Fe2Co2Cu5Au3 in Cm, -1.5% biaxial strain in the (001) plane by optB88-vdW => D(E) averaged from about 0.4 eV below to about 0.4 eV above EF 0.634 states/eV per atom, spin polarization near EF -53.93 %, maximum site-projected spin moment 2.731 Bohr magnetons
HfNi₃Si₄ in Pm by r2SCAN-L => D(E) averaged from about 0.2 eV below to about 0.2 eV above EF 0.397 states/eV per atom
SrMg5Ga2 in Immm by r²SCAN => ΔHf -0.2 eV per atom
AgGa in Pm-3m by rSCAN => D(E) averaged from about 0.2 eV below to about 0.2 eV above EF 0.353 states/eV per atom, average electron speed at the Fermi level 11.74 10⁵ m/s